The initial uptake of MoO2Cl2 after the inhibitor butanal (100 Pa; a full layer wherever it stays) on Mo(110) (bare) vs. AlN(0001) (top Al atoms: 75% NH₂, 25% NH₃) (10 Pa precursor partial pressure) was studied in transition-state theory on rev-vdW-DF2//r2SCAN+rVV10 (no better than guessing on published processes) (remark: this method missed its lab check on sticking probabilities; first steps on ideal surfaces, not a film's selectivity; the limits are for a further step that takes 1 s or no time; this approach missed its lab check on selectivity; uptake on AlN is rough; uptake on Mo(110) is rough), where its lower bound on the base-10 logarithm of the uptake rate on Mo(110) relative to AlN at 250 °C equals -9.6, its lower bound on the base-10 logarithm of the uptake rate on Mo(110) relative to AlN at 400 °C equals -7.3, its lower bound on the base-10 logarithm of the uptake rate on Mo(110) relative to AlN at 550 °C equals -7.4, its upper limit of log10 of the uptake rate on Mo(110) over that on AlN at 250 °C equals -6.4, its upper limit of log10 of the uptake rate on Mo(110) over that on AlN at 400 °C equals -4.8 and its upper limit of log10 of the uptake rate on Mo(110) over that on AlN at 550 °C equals -3.7.